Computed values

TaCs2Br2I4(110) slab (C2/m, #12), thickness t = 6.4 Å
functional: hybrid DFT (HSE06)
E_vac − EF: 3.83 eV

Sc4Ir2Rh (R-3m), (0001) surface, 7.3 Å film
functional: HSE12s
E_vac − EF: 2.84 eV

Zr4Mg3, (101)-oriented film, ≈9-Å-thick layer, film plane {771} in the underlying cubic frame, outermost Mg exchanged for Cd
functional: DFT-PBEsol
E_vac − EF: 3.60 eV

CuAuY2Si2(11-20) slab (P-6m2, #187), thickness t = 6.3 Å
functional: DFT-PBEsol
E_vac − EF: 4.28 eV